First-principles data

r2SCAN run on Ni4Ti7La in I-4m2, #119, mid pair finished: shortest distance between the two La atoms = 3.224 Å
r2SCAN run on Zn7Mg5Ge6O24 in P1, #1 finished: density = 4.160 g/cm³, mean distance to the nearest neighbour = 1.807 Å, lattice constant a = 8.813 Å, lattice constant b = 8.815 Å, lattice constant c = 8.821 Å, mean distance from Zn to its 4 nearest neighbours = 1.955 Å
r²SCAN+rVV10 run on Sn4Ni2Ca3 in C2/m, #12, aluminum replacing tin (9-fold site), 1 of 16 replaced finished: density of states within about 0.4 eV of the Fermi level = 0.485 states/eV per atom
r²SCAN+SOC run on AlGa2Pt2 in P-3m1, #164, silicon replacing gallium, 1 of 18 replaced finished: density of states within about 0.4 eV of the Fermi level = 0.180 states/eV per atom
PET-OMat-S (machine-learned potential) run on Ta3WSe8, neutral Se vacancy (site 3 of 4) in a sheet, 36-atom cell, from the pure elements finished: formation energy = 2.83 eV
HSE06 run on (11-20)-oriented Ni3Co surface in P-6m2, #187, thickness t = 4.9 Å finished: theoretical band gap = 0.00 eV
MACE-MPA-0 (machine-learned potential) run on (110)-oriented Cu3PdPt2 surface in P4/mmm, #123, thickness t = 7.7 Å finished: surface energy = 1.60 J/m2
DD-RSH-CAM run on MnLiCl3 in R-3, #148 finished: largest spin moment on one atom = 4.673 μB
r²SCAN+rVV10 run on Co3Mo4 in Cmmm, #65, neutral cobalt-on-molybdenum antisite (14-fold site), supercell of 28 atoms, under cobalt-rich conditions finished: formation energy = 0.08 eV
r²SCAN+rVV10 run on VW2Cr3 in P4/mmm, (101) surface, 11.2 Å film (remark: doubtful: it includes the strain energy of another functional's geometry) finished: surface energy = 4.15 J/m2
optB88-vdW run on (010)-oriented InRbP surface in C2/m, #12, thickness t = 6.2 Å finished: ionization potential = 2.98 eV
HSE06 run on Pd6Ba2BAs in R-3m, #166 finished: density of states within about 0.4 eV of the Fermi level = 0.395 states/eV per atom
PBEsol run on GaInCdO4 in Cm, #8, hydrogen replacing oxygen (next to 2 Cd, 1 Ga and 1 In), 1 of 16 replaced finished: substitution energy = 3.09 eV
r²SCAN+rVV10 run on ferroelectric NbLiO3, selenium replacing lithium, 1 of 8 replaced finished: substitution energy = 7.57 eV
PBEsol run on Lu2C3N6 in R32, #155, sulfur replacing nitrogen, 1 of 24 replaced finished: substitution energy = 2.49 eV
r2SCAN run on AuPdV in I4mm, #107 finished: elastic Debye temperature = 301.5 K
r2SCAN run on CuBa2HgO4 in P4/mmm, #123, silver replacing copper, 1 of 4 replaced finished: density of states within about 0.4 eV of the Fermi level = 0.093 states/eV per atom
HSE06 run on (11-20)-oriented GaSiO3 surface in P-31m, #162, thickness t = 9.4 Å finished: theoretical band gap = 4.76 eV
AM05 run on (100)-oriented Al5Cu3 surface in C2/m, #12, thickness t = 4.6 Å (remark: doubtful: it includes the strain energy of another functional's geometry) finished: surface energy = 1.46 J/m2
PBEsol run on Sc3SiTe2 in C2/m, #12 finished: formation energy = -1.10 eV/atom
BEEF-vdW run on Zn2CdRb2O4 in C2/m, #12 finished: theoretical widest gap near the Fermi level = 1.395 eV, theoretical gap between filled and empty levels = 1.395 eV
HSE06 run on SrHN in Pnma, (010) surface, 3.9 Å film finished: ionization potential = 3.61 eV
PET-OMat-S (machine-learned potential) run on ordered Ta0.5Nb1.5C in Pmn21, #31, neutral niobium-on-tantalum antisite, vs. pure elements, 24 atoms/cell finished: formation energy = 0.23 eV
HSE06 run on CrMo3Ta2C6 in P3m1, #156, neutral native carbon interstitial, 48-atom supercell finished: density of states within about 0.4 eV of the Fermi level = 0.271 states/eV per atom